Calculations on a surface N atom (bonded to 2 H and Si, and to Hf of the adsorbate; 0.1 Å above the adsorbate-free surface's top heavy atom) beside reacted HfI4 (split into HfI3 (on N) and I (on Si)) on amorphous Si₃N₄ with NH₂ and NH surface densities of 4.3 and 4.3 nm⁻², respectively (surface coverage 0.86 nm⁻²) with PBEsol ΔSCF on r2SCAN+rVV10 geometries (remark: its lab check passed, but had no case like this; one small patch, and a learned potential made the glass; the surface is metastable, as it has a lower form; other products may be lower) yield a core-level N 1s binding energy (from the vacuum level of the adsorbate-free surface, calibrated to one measured line) of 403.08 eV and a core-level N 1s binding-energy shift (relative to the substrate's own line) of 1.91 eV.
With PBEsol ΔSCF on r2SCAN+rVV10 geometries, we obtain for an N atom (in C8H26N4Zr; bonded to H, 2 C and Zr; donating an H bond to O; one of 2 alike) of reacted Zr(NMe2)4 (turned into C8H26N4Zr (with H2 from the slab, on O)) on amorphous SiO₂ with a surface OH density of 4.1 nm⁻² (surface coverage 0.69 nm⁻²) (remark: its lab check passed, but had no case like this; one small patch, and a learned potential made the glass; the surface is metastable, as it has a lower form; other products may be lower) a core-level N 1s binding energy (from the vacuum level of the adsorbate-free surface, calibrated to one measured line) of 405.38 eV.
With HSE06 ΔSCF on r2SCAN+rVV10 geometries, we obtain for a surface N atom (bonded to 3 Al, and to Al of the adsorbate; 1.6 Å below the adsorbate-free surface's top heavy atom) beside the adsorbed product of the step N-H* + N-AlMe2* → (N)2AlMe* + CH4 (earlier: AlMe3 monomer binds at N-H and loses Me as CH4) on (NH₂ + H)/AlN(101̄0) (one Al-NH₂ bond per top Al, one N-H bond per top N) (surface coverage 1.08 nm⁻²) (remark: its lab check passed, but had no case like this; the product may have lower forms) a core-level N 1s binding energy (from the vacuum level of the adsorbate-free surface, calibrated to one measured line) of 401.06 eV and a core-level N 1s binding-energy shift (relative to the substrate's own line) of 0.12 eV.